We ran BEEF-vdW on neutral Cu at an interstitial site (Cuᵢ) in Zn₅MgS₄Se₂ [Cm] (supercell size: 24 atoms, reference: pure elements) (remark: doubtful: it includes the strain energy of another functional's geometry) and found that its formation energy is 3.0 eV.

When ZrCs₂Cl₄Br₂ [C2/m] is calculated with hybrid DFT (HSE06), the computed smallest direct gap is 4.552 eV.